First-principles data

GGA-PBEsol predicts that a neutral Ge antisite on the Si site (Ge(Si)) in WGeSi (space group I4mm) (27-atom cell) has an average outward breathing displacement of the defect's nearest neighbours of 0.018 Å and a max. displacement of host atoms of 0.023 Å.
r²SCAN predicts that a neutral W vacancy in W2B (space group I4/mcm) (24-atom cell) has an average outward breathing displacement of the defect's nearest neighbours of -0.036 Å and a max. displacement of host atoms of 0.109 Å.
GGA-PBE gives a neutral vacancy on the N sublattice (V(N)) (site 1 of 6) in InGa5N6 (space group P3m1) (36-atom cell) an average outward breathing displacement of the defect's nearest neighbours of -0.014 Å and a max. displacement of host atoms of 0.108 Å.
GGA-PBEsol predicts that a neutral vacancy on the Ti sublattice (V(Ti)) (next to 4 C and 2 N) in Ti2CN (space group P4/mmm) (32-atom cell) has an average outward breathing displacement of the defect's nearest neighbours of 0.049 Å and a max. displacement of host atoms of 0.072 Å.
GGA-PBEsol gives a neutral Al antisite on the Ga site (Al(Ga)) (site 1 of 2) in ordered In0.5GaAl0.5O3 (space group R3) (40-atom cell) an average outward breathing displacement of the defect's nearest neighbours of -0.052 Å and a max. displacement of host atoms of 0.063 Å.
GGA-PBEsol gives a neutral vacancy on the N sublattice (V(N)) (next to 3 Hf and 3 Ti) in Ti2HfCN2 (space group Cm) (under -1.5% of biaxial strain in the (11-20) plane, 24-atom cell) an average outward breathing displacement of the defect's nearest neighbours of 0.051 Å and a max. displacement of host atoms of 0.086 Å.
LDA gives a neutral In-on-Ga antisite in In2AlGaN4 (space group Pm) (32-atom cell) an average outward breathing displacement of the defect's nearest neighbours of 0.164 Å and a max. displacement of host atoms of 0.171 Å.
r²SCAN predicts that a neutral Li antisite on the Nb site (Li(Nb)) in LiNbO2 (space group P63/mmc) (32-atom cell) has an average outward breathing displacement of the defect's nearest neighbours of 0.002 Å and a max. displacement of host atoms of 0.067 Å.